Simulation summary

Tl2PdF3Br (space group #38), +2.25% shear strain between [001] and [100] by vdW-DF-cx → strain energy Es 0.325 meV atom⁻¹, τ_shear 0.200 GPa
tetragonal barium titanium oxide (space group #99), -1.2% uniaxial strain along [110] by vdW-DF-C09 → strain energy Es 1.758 meV atom⁻¹, uniaxial stress σ (positive in tension) -3.635 GPa
KRbSe2O8F2 (space group #1), -1% biaxial strain in the (010) plane by DFT (r2SCAN) → strain energy Es 0.750 meV atom⁻¹, average in-plane normal stress (+ tensile, − compressive) -0.429 GPa
TlSe-type InGaSe2, +2.4% biaxial strain in the (001) plane by DFT-PBEsol → strain energy Es 5.103 meV atom⁻¹, average in-plane normal stress (+ tensile, − compressive) 1.329 GPa